{"formula": "cesium dititanate", "sg": "#12", "xc": "r²SCAN shifted to the HSE06 gap", "refractive index at 589 nm for light polarized along b": 1.86, "589 nm index of refraction with vibration direction approximately normal to (100)": 1.91, "index of refraction at 589 nm for light polarized 4° from the c-axis": 1.98}
{"formula": "Li8Sb2Te", "sg": "#71", "xc": "r²SCAN shifted to the HSE06 gap", "RI at 589 nm (along a)": 2.99, "refractive index at 589 nm for light polarized along b": 3.20, "refractive index nc at 589 nm": 3.05}